Calculated properties

[r2SCAN] an extra Ga atom in amorphous SiO2, charge +2, Fermi level at mid-gap, mean over cells' lowest sites (remark: not checked against measurements; a learned potential made the glass): solution energy (against bulk Ga) = 4.02 eV, solution energy (against a free Ga atom) = 1.18 eV
[r²SCAN+rVV10 on r²SCAN geometries] an extra Cu atom in organosilicate glass (SiCOH) with one methyl group to three Si, charge +2, Fermi level at mid-gap, mean over cells' lowest sites (remark: not checked against measurements; the glass is a bond-switching model): solution energy (against bulk Cu) = 5.31 eV, solution energy (against a free Cu atom) = 1.17 eV
[RPBE on rescaled r²SCAN geometries] tetragonal Al₃Ti [I4/mmm], B trapped at a vacancy of Al, the lowest of the inequivalent Al sites, B next to 4 Ti and 8 Al, including the vacancy's formation, B taken from α-rhombohedral B, removed Al referred to the pure element (remark: not checked against measurements): solution energy (without zero-point energy) = 1.66 eV
[r2SCAN] interstitial Si in amorphous Ru₃₇Ta₃₇N₂₆, initially placed in the largest voids and relaxed, averaged over sites (remark: not checked against measurements; a learned potential made the glass): solution energy (against bulk Si) = 0.57 eV
[r2SCAN] orthorhombic TiSi₂ [Fddd], N trapped at a vacancy of Si, N coordinated by 1 Si and 3 Ti, vacancy formation energy included, N referenced to N₂ gas and removed Si to elemental Si (remark: not checked against measurements): solution energy (without zero-point energy) = 1.90 eV, solution energy (with zero-point energy) = 1.91 eV
[r2SCAN] an extra Mo atom in amorphous Ta50N32O18, relaxed from the largest voids, mean over sites (remark: not checked against measurements; a learned potential made the glass; the glass settled further at some sites): solution energy (against bulk Mo) = 1.06 eV
[RPBE on r²SCAN geometries] an extra Si atom in amorphous Ti38B25N37, relaxed from the largest voids, mean over sites (remark: not checked against measurements; a learned potential made the glass): solution energy (against bulk Si) = 0.98 eV
[HSE06 on r²SCAN geometries] interstitial Co in amorphous TiO₂, charge +3, Fermi level at the gap centre, ⟨lowest-energy site⟩ averaged over the simulation cells (remark: not checked against measurements; a learned potential made the glass): solution energy (against a free Co atom) = -5.56 eV
[rev-vdW-DF2 on r²SCAN+rVV10 geometries] densified amorphous SiO2, one Cl2 molecule, at one cell's lowest site, centred 2.75 Å from the nearest atom of the undisturbed glass, closest contact Cl to O 2.80 Å (remark: not checked against measurements; the glass is a bond-switching model; for the intact gas, which may also react with the glass): solution energy (from the free gas, negative if bound) = 0.03 eV
[r²SCAN+rVV10] non-crystalline GeS₂, one H2 molecule, most stable site in a single supercell, center 3.26 Å from the nearest unperturbed host atom, shortest guest–host distance d(H–S) = 3.18 Å (remark: not checked against measurements; a learned potential made the glass): solution energy (from the free gas, negative if bound) = -0.10 eV, zero-point correction to the solution energy = 0.05 eV
[r2SCAN] cubic TiN [Fm-3m], He trapped at a vacancy of N, 3 Ti and 3 N around He, counting the energy to form the vacancy, He dissolved from its own gas, removed N placed in a pure N reservoir (remark: not checked against measurements): solution energy (without zero-point energy) = 6.54 eV, solution energy (with zero-point energy) = 6.63 eV
[PBEsol on rescaled r²SCAN geometries] cubic TaC [Fm-3m], N trapped at a vacancy of Ta, N coordinated to 5 Ta, host C in off-lattice positions, vacancy formation energy included, N referenced to N₂ gas and removed Ta to elemental Ta (remark: not checked against measurements): solution energy (without zero-point energy) = 4.49 eV, solution energy (with zero-point energy from r2SCAN) = 4.50 eV
[PBEsol on r²SCAN geometries] interstitial Au in amorphous As₂Se₃, charge +3, Fermi level at the gap centre, ⟨lowest-energy site⟩ averaged over the simulation cells (remark: not checked against measurements; a learned potential made the glass; the guest binds to a flaw of the glass in some cells): solution energy (against bulk Au) = 1.78 eV, solution energy (against a free Au atom) = -1.95 eV
[DD-PBE0 on r²SCAN geometries] interstitial Ir solute atom in organically modified silicate glass (SiCOH) with two methyl groups to every three Si, in the 0 charge state, mean over the most stable site of each cell (remark: not checked against measurements; the glass is a bond-switching model): solution energy (against a free Ir atom) = -1.86 eV
[HSE06 on r²SCAN geometries] interstitial Cu in amorphous MgAl₂O₄, charge +1, Fermi level at the gap centre, ⟨lowest-energy site⟩ averaged over the simulation cells (remark: not checked against measurements; a learned potential made the glass): solution energy (against a free Cu atom) = -2.19 eV
[optB86b-vdW on r²SCAN geometries] tetragonal Al₂Cu [I4/mcm], point defect In_Al (remark: not checked against measurements): solution energy (against bulk In and bulk Al) = 0.64 eV
[DD-PBE0 on r²SCAN geometries] an extra Sr atom in organosilicate glass (SiCOH) with CH2 as a quarter of its bridges, charge +1, Fermi level at mid-gap, mean over cells' lowest sites (remark: not checked against measurements; the glass is a bond-switching model): solution energy (against a free Sr atom) = -1.89 eV
[r²SCAN+rVV10 on r²SCAN geometries] interstitial Cu in amorphous LaAlO₃, charge -1, Fermi level at the gap centre, ⟨lowest-energy site⟩ averaged over the simulation cells (remark: not checked against measurements; a learned potential made the glass): solution energy (against bulk Cu) = 3.23 eV, solution energy (against a free Cu atom) = -0.90 eV
[PBEsol on r²SCAN geometries] interstitial Mg in amorphous Si₃N₄, charge +2, Fermi level at the gap centre, ⟨lowest-energy site⟩ averaged over the simulation cells (remark: not checked against measurements; a learned potential made the glass; the guest binds to a flaw of the glass in some cells): solution energy (against bulk Mg) = -0.52 eV, solution energy (against a free Mg atom) = -2.23 eV
[RPBE on r²SCAN geometries] tetragonal Ta₄N₅ [I4/m], point defect Ag_Ta, rich limits from the elemental reference phases or the onset of spontaneous vacancy formation, neglecting secondary compound phases (remark: not checked against measurements): solution energy (Ta-rich, Ag from bulk Ag) = 4.99 eV, solution energy (N-rich, Ag from bulk Ag) = 3.23 eV
[r²SCAN+rVV10 on rescaled r²SCAN geometries] cubic Rh [Fm-3m], point defect Bᵢ, preferred site, B with 6 Rh nearest neighbors, B₂H₆ as B source and H₂ as by-product (remark: the same calculation in r2SCAN missed its lab check on heats of solution): solution energy (without zero-point energy) = -0.12 eV, solution energy (with zero-point energy from r2SCAN) = -0.45 eV
[r2SCAN] Ni3Si [Pm-3m], N trapped at a vacancy of Si, N next to 1 Si and 4 Ni, including the vacancy's formation, N taken from NH3 with release of H2, removed Si referred to the pure element (remark: not checked against measurements): solution energy (without zero-point energy) = 5.54 eV, solution energy (with zero-point energy) = 5.13 eV
[HSE06 on r²SCAN geometries] an extra Cu atom in amorphous Nb2O5, charge +2, Fermi level at mid-gap, mean over cells' lowest sites (remark: not checked against measurements; a learned potential made the glass; the glass settled further in some cells): solution energy (against a free Cu atom) = -4.21 eV
[r2SCAN] one Mo interstitial in phosphorus-doped silica glass with one P per eight Si, charge +1, Fermi level at the gap centre, ⟨lowest-energy site⟩ averaged over the simulation cells (remark: not checked against measurements; the glass is a bond-switching model): solution energy (against bulk Mo) = 3.47 eV, solution energy (against a free Mo atom) = -2.15 eV
[PBEsol on rescaled r²SCAN geometries] orthorhombic NiSi [Pnma], point defect Fᵢ, lowest-energy site, F referenced to gas-phase F₂ (remark: not checked against measurements): solution energy (without zero-point energy) = 0.85 eV, solution energy (with zero-point energy from r2SCAN) = 0.89 eV
[PBE0-D3(BJ) on r²SCAN+rVV10 geometries] a-SiBCN (8 at.% H, Si₂₈B₂₄N₅₄C₈H₁₀ supercell), one H2 molecule, most stable site in a single supercell, center 3.01 Å from the nearest unperturbed host atom, shortest guest–host distance d(H–N) = 2.64 Å (remark: not checked against measurements; the glass is a bond-switching model; for the intact gas, which may also react with the glass): solution energy (from the free gas, negative if bound) = -0.21 eV
[r²SCAN+rVV10 on rescaled r²SCAN geometries] cubic AlIr [Pm-3m], point defect Clᵢ, lowest-energy site, Cl coordinated by 2 Al and 2 Ir, relative to gas-phase Cl₂ (remark: not checked against measurements; the real crystal is probably full of vacancies, unlike this ideal one; the small cell strains the interstitial, raising its energy): solution energy (without zero-point energy) = 8.42 eV, solution energy (with zero-point energy from r2SCAN) = 8.48 eV
[PBEsol on rescaled r²SCAN geometries] Ir [Fm-3m], F trapped at a vacancy, F next to 9 Ir, including the vacancy's formation, F taken from F2 gas (remark: not checked against measurements): solution energy (without zero-point energy) = 2.03 eV, solution energy (with zero-point energy from r2SCAN) = 2.04 eV
[RPBE on r²SCAN geometries] interstitial Ru in amorphous Ti₃₇Al₂₇C₃₆, initially placed in the largest voids and relaxed, averaged over sites (remark: not checked against measurements; a learned potential made the glass; the glass settled further at some sites): solution energy (against bulk Ru) = -0.87 eV
[r²SCAN+rVV10] BPSG with an atomic ratio B:P:Si = 3:2:14 (modeled as Si₂₈B₆P₄O₇₅), one NO molecule, most stable site in a single supercell, center 2.89 Å from the nearest unperturbed host atom, shortest guest–host distance d(N–O) = 2.78 Å (remark: not checked against measurements; the glass is a bond-switching model; the search can miss sites where the gas takes an electron or reacts): solution energy (from the free gas, negative if bound) = -0.36 eV, zero-point correction to the solution energy = 0.03 eV
[PBE0-D3(BJ) on r²SCAN+rVV10 geometries] non-crystalline AlN, one H2O molecule, most stable site in a single supercell, center 2.11 Å from the nearest unperturbed host atom, shortest guest–host distance d(H–N) = 1.39 Å (remark: not checked against measurements; a learned potential made the glass; for the intact gas, which may also react with the glass): solution energy (from the free gas, negative if bound) = 0.63 eV
[r²SCAN+rVV10] a-SiOCN (11 at.% H, Si₄₀O₄₀N₁₈C₁₀H₁₄ supercell), one Ar atom, most stable site in a single supercell, center 2.83 Å from the nearest unperturbed host atom, shortest guest–host distance d(Ar–H) = 2.83 Å (remark: not checked against measurements; the glass is a bond-switching model): solution energy (from the free gas, negative if bound) = -0.28 eV, zero-point correction to the solution energy = 0.01 eV